* Si vacancy near the interface of HfO₂/SiO₂ on Si (001), 3.0 Å into the Si from interface 1, the upper (001) face of Si against SiO2: HISS (remark: one site in one model; a nearby site is lower; a lower state of another sort isn't counted; the same calculation in HSE06 missed its lab check) transition level above valence band of Si (+1/0) 0.42 eV, transition level above valence band of Si (0/-1) 0.74 eV
* silicon, rhodium interstitial defect (Rhᵢ), charge +1, spin 1, about Td symmetry, nucleus: Si with 4 Si at 2.35 to 2.36 Å, 4.54 Å from the atom with the most spin, mean of 12 alike: DD-PBE0 on HSE06 geometries (remark: the isotropic part lacks core polarization) isotropic ²⁹Si hyperfine coupling a -5.99 MHz, axial ²⁹Si hyperfine coupling b (A∥ = a + 2b) -1.51 MHz
* InGaAs₂, gallium recoil atom, CuAu-ordered zinc blende structure, bonded to 4 As, 144-atom cell at 0 K, kicked about 3° off [100], 51° from pointing at a bonded neighbour, on a line that passes 1.9 Å from the As atom 4.5 Å ahead: r2SCAN molecular dynamics greatest kinetic energy of any other atom (after a recoil of 17.2 eV) 4.0 eV
* gallium zinc oxide (amorphous, 1 Ga per 2 Zn), O atom (bonded to 1 Ga and 3 Zn at 1.88 to 2.15 Å) (the lower in coupling of 2 such), defect-free, quenched sample 3: HSE06 on r2SCAN geometries (remark: such values missed their lab check; a learned potential made the glass) quadrupole coupling C_Q of ¹⁷O -2.75 MHz